crystal; symmetry; system; theory; result
CsN2; I4/mmm; -; rev-vdW-DF2; "N(E) within ~0.2 eV of E_F 0.663 states/eV per atom; average v_F 3.737 10⁵ m/s"
CeC2; I4/mmm; -; HISS; "N(E) within ~0.2 eV of E_F 0.492 states/eV per atom; average v_F 4.776 10⁵ m/s"
CuGaZn; P4/nmm; -; DFT (LDA); N(E) within ~0.2 eV of E_F 0.308 states/eV per atom
VFeSb; P6_3/mmc; uniaxially strained by -1.5% along [1-100]; optB86b-vdW; N(E) within ~0.2 eV of E_F 1.418 states/eV per atom